BeBO₂F [No. 33]
functional: r²SCAN
enthalpy of formation: -2.9 eV atom⁻¹